Calculated properties

1. elementary step SiH₃F* → SiH₂F* + H* on the Si-terminated (011) surface of MnP-type RhSi (axes b < a < c): harmonic transition-state theory on RPBE//rev-vdW-DF2 (remark: no saddle was found on the path) log₁₀ of the forward rate constant kf (s⁻¹) at 200 °C 11.7, log₁₀ of the forward rate constant kf (s⁻¹) at 300 °C 12.3, log₁₀ of the forward rate constant kf (s⁻¹) at 400 °C 12.7, log₁₀(k_−1/s⁻¹), reverse step, per site with θ = 1 for each reacting adsorbate, T = 300 °C 5.4, common logarithm of the reaction probability per molecule striking the surface from the gas at 300 °C -3.4
2. polar orthorhombic (Pca21) Hf0.5Zr0.5O2 with Sc on 6.25% of the cation sites and Ta on 6.25% of the cation sites, stress-free, one quasi-random Hf14Zr14Sc2Ta2O64 cell, single domain, axis 1 the long one and 3 along the polarization as counted from fluorite: DFT (LDA) (remark: not checked against measurements) C44 90 GPa, C55 96 GPa, C66 136 GPa
3. a 3-atom Ru cluster on bare C54-TiSi2(001), lowest form found, including any reaction with the surface: r2SCAN+rVV10 (remark: may include a change of the surface itself; it reacts with the surface, and a lower structure may well be missing; the thin slab distorts; the surface is metastable, as it has a lower form) closest Ru···Ru contact within the cluster 2.61 Å, min. distance to a surface silicon atom 2.21 Å, net Bader charge of the cluster -3.53 e, net spin magnetisation of the cluster by Hirshfeld partitioning 0.0 Bohr magnetons, binding energy of the cluster to the surface, relative to the free cluster in the same frozen geometry (positive if bound) 16.72 eV
4. clean Ru(0001) surface, reaction Ru(dmbd)(CO)3 → Ru(dmbd)(CO)2* + CO* (Ru(dmbd)(CO)3 = tricarbonyl(2,3-dimethylbutadiene)ruthenium) at a full inhibitor layer of (dimethylamino)trimethylsilane (bound by SiMe3(NMe2) → SiC5H14N* + ½ H2; 1.9 per nm²), lateral cell area: 1.57 nm²: optB88-vdW//r2SCAN+rVV10 (remark: not checked against measurements; from a constrained structure, not a true saddle; the inhibitors move aside, over an unknown barrier; the top may be a constrained point on the way into the layer) TS energy relative to separated reactants 0.41 eV